Calculated properties

formula, case, functional, remark, result
amorphous InGaZnO4 cooled from the melt at 3 K/ps, "Zn atom (bonded to 4 O; 3.98 Å from the defect) at interstitial H (charge -1; as a hydroxyl; nearest metals Ga at 2.4 Å, Ga at 2.5 Å, Zn at 2.5 Å, Ga at 2.8 Å and In at 2.8 Å)", r2SCAN, "not checked against measurements; a learned potential made the glass; the structure isn't a minimum in HSE06; metals trap two of the electrons, and in HSE06 such forms are almost never as stable as charge +1; includes a lasting rearrangement of the glass; without the cell's charged background, about 0.2 eV higher per unit of positive charge; with the core hole its sign may differ", "initial-state contribution to the Zn 1s binding energy shift from the average over Zn atoms in the defect-free film 0.23 eV; Zn 1s binding energy shift in the initial-state approximation, relative to the same atom without the defect 0.11 eV"
amorphous SiO2 with 4.1 OH per nm², "reaction O-H* + HfCp(NMe2)3 → O-Hf(C5H5)(NMe2)2* + HNMe2 (HfCp(NMe2)3 = (cyclopentadienyl)tris(dimethylamido)hafnium) at a full inhibitor layer of trimethoxy(phenyl)silane (bound by SiPh(OMe)3 + H* → SiC8H11O2* + CH4O; 2.1 per nm²), less one molecule per cell,, 1.45 nm² cell, gas at 10 Pa", transition-state theory on HSE06-D3(BJ)//r2SCAN+rVV10, not checked against measurements; one patch of a glass that a learned potential made; the reference layer relaxed to a lower form; the slab has a lower form; with estimated vibrations, "common logarithm of the net per-site reaction rate in s⁻¹ at 150 °C, competition from other reactions ignored 4.1; common logarithm of the net per-site reaction rate in s⁻¹ at 250 °C, competition from other reactions ignored 4.0; common logarithm of the net per-site reaction rate in s⁻¹ at 350 °C, competition from other reactions ignored 3.2"
LaF3(0001) slab, "ligand transfer F* + TiCl4 → Cl* + TiFCl3, which hands Cl to a top La atom (originally bonded to 9 F), simulation cell with a 1.33 nm² cross-section parallel to the surface", rev-vdW-DF2//r2SCAN+rVV10, r2SCAN+rVV10 missed its lab check on barriers; a higher saddle may lie on the way; other bonds change too; the saddle may be that of another motion, energy barrier from the adsorbed state 0.42 eV; saddle-point energy relative to the separated reactants -0.57 eV; backward barrier from the adsorbed product state 0.68 eV; overall barrier including desorption (largest rise from any state to a later one) 0.94 eV
the gas-phase dissociation Ru(chd)(CO)⁺ → Ru(CO) + chd⁺, "chd: 1,3-cyclohexadiene", ωB97M-V//ωB97X-D3(BJ), not checked against measurements, energy of dissociation at 0 K 3.81 eV
Si–Si bond rupture in aqueous medium with NH3 as the etching species (silicon represented by the cluster SiH(SiH3)2–SiH3), "3 extra explicit H2O, [etchant] = 1 M, direct route, no adduct", LC-ωPBE-D3(BJ)/SMD//B3LYP-D4, this method missed its lab check, "free energy of the pre-reaction complex with respect to the isolated reactants at 25 °C 28.6 kJ mol⁻¹; Gibbs energy of the transition state relative to the separated reactants (Si-N forms, Si-Si breaks and H transfer, 25 °C) 160.7 kJ/mol; Gibbs free energy of the product complex relative to the separated reactants at 25 °C 21.8 kJ mol⁻¹"
reaction IrCp(CO)2(g) + 1/2 CH3CH(CH3)OH(g) → Ir(s) + CpH(g) + 1/2 CH3C(CH2)OH(g) + 2 CO(g), -, RPBE//rev-vdW-DF2, "this method missed its lab check, putting depositions too far uphill", "reaction energy without zero-point or thermal corrections 1.80 eV; thermodynamic driving force as ΔG of reaction at 200 °C, each gas at 1 bar 0.24 eV; thermodynamic driving force as ΔG of reaction at 300 °C, each gas at 1 bar -0.05 eV; thermodynamic driving force as ΔG of reaction at 400 °C, each gas at 1 bar -0.33 eV"
4H-silicon carbide, "Mn atom occupying a Si lattice site, hexagonal Si site, spin moment 4 μB in charge state -1 and 5 μB in charge state -2", HISS, such values missed their lab check, "E_em for electron capture at q = -1 (vertical, if radiative) 1.09 eV; vertical absorption energy for exciting an electron from the defect at charge -2 to the conduction band 1.82 eV; E_em for hole capture at q = -2 (vertical, if radiative) 1.86 eV; vertical photoionization energy for hole emission from charge state -1 2.59 eV"
wurtzite AlN with Er on 41.7% of the cation sites, "stress-free, one quasi-random Al28Er20N48 cell", LDA, not checked against measurements, a-axis lattice constant 3.372 Å; unit-cell parameter c 5.124 Å
polar orthorhombic (Pca21) ZrO2, "(101) film at 0% biaxial strain, single domain, axis 1 the long one and 3 along the polarization as counted from fluorite", PBEsol, not checked against measurements, piezoelectric coefficient e33 -1.56 C/m²; piezoelectric coefficient e31 -1.57 C/m²; piezoelectric coefficient e32 -1.80 C/m²; piezoelectric coefficient e15 -0.26 C/m²; piezoelectric coefficient e24 0.78 C/m²
anatase-type TiO2 with a clean exposed (101) plane, "ordered monolayer of the thiol C12H23F3S (R-SH → RS* + H*, R = 12,12,12-trifluorododecyl, H* on a surface anion), 3-molecule cell, 3.88 molecules/nm²", BEEF-vdW on rev-vdW-DF2 geometries, "this kind of calculation missed its lab check; such changes were mostly too negative; protons moved, so the layer isn't quite the equation's product", "surface-dipole contribution to the work function change on coating (vacuum-level step, no band bending) 0.32 eV"
clean ruthenium (0001) surface, "tetrakis(dimethylamido)hafnium adsorbed on a full inhibitor layer of hexanethiol (bound by HexSH → C6H13S* + ½ H2; 5.7 per nm²), less one molecule per cell,, cell footprint 1.57 nm²", optB88-vdW//r2SCAN+rVV10, not checked against measurements, ΔE_ads for the molecularly adsorbed state (negative = stable) -0.96 eV
bare Si(001)-(2×1) surface with rebonded SB steps, "reaction SiHCl3(g) → SiCl3* + H* (dissociative adsorption) at two neighbouring rebonded atoms at a step's foot (bare Si and bare Si), cell cross-section 4.73 nm² parallel to the surface", r2SCAN+rVV10, "the steps were kept buckled, though a level form with spins is lower in some methods", ZPE contribution to the adsorption energy of the precursor state before reaction 0.00 eV